Calculated properties

β-Si3N4 [P63/m], Ti on Si's site next to a vacancy of N, on the N site with 3 Si neighbours at a mean 1.74 Å, net spin 1 μB at charge -2 and 2 μB at charge -3 | DD-r²SCAN (remark: the spin is unsure; such values missed their lab check) | relaxation energy in charge state -2, from the equilibrium geometry of charge state -3 0.70 eV | Huang-Rhys parameter for charge state -2, from the relaxed geometry of charge state -3 11 | effective vibrational quantum ħΩ at charge -2 along the generalized coordinate Q between charge states -2 and -3 54 meV | relaxation energy in charge state -3, from the equilibrium geometry of charge state -2 0.66 eV | Huang-Rhys parameter for charge state -3, from the relaxed geometry of charge state -2 10 | effective vibrational quantum ħΩ at charge -3 along the generalized coordinate Q between charge states -2 and -3 52 meV
interstitial Ge in amorphous Hf41Si11N48, relaxed from the largest voids, site-averaged | RPBE on r²SCAN geometries (remark: not checked against measurements; a learned potential made the glass) | solution energy with bulk germanium as the reference state 1.00 eV